HIO3 (space group P212121), neutral O vacancy, site 4a at 0.07 0.97 0.26, O-rich / r²SCAN+rVV10 / formation energy before relaxation 2.02 eV / change in net magnetisation 0.0 μB
Al₇BN₈ (space group Cm), neutral Al vacancy, 4b site (0.34, 0.24, 0.17), under Al-rich conditions / DFT (r2SCAN) / formation energy before relaxation 9.62 eV / change in net magnetisation 1 μB
SrAg₂Si₂ (space group I4/mmm), neutral Si vacancy, silicon-rich environment / DFT (r2SCAN) / formation energy before relaxation 1.52 eV / change in net magnetisation 0.0 μB
CrGeTe₃ (space group R-3), neutral Cr vacancy, chromium-rich environment / r²SCAN+rVV10 (remark: ends as Te on Cr's site beside a vacancy of Te) / formation energy before relaxation 3.28 eV / change in net magnetisation -4 μB
TaBO₄ (space group I4₁/amd), neutral O vacancy, oxygen-rich environment / DFT (r2SCAN) / formation energy before relaxation 6.23 eV / change in net magnetisation 0.0 μB
V5S8 (space group C2/m), neutral V vacancy, site 2a at 0 0 0, V-rich / DFT (r2SCAN) / formation energy before relaxation 3.99 eV
perovskite YRuO₃, neutral Ru vacancy, ruthenium-rich environment / DFT (r2SCAN) / formation energy before relaxation 2.60 eV
Ti₂ZnN MAX phase, neutral Zn vacancy, zinc-rich environment / DFT (r2SCAN) / formation energy before relaxation 2.41 eV / change in net magnetisation 0.0 μB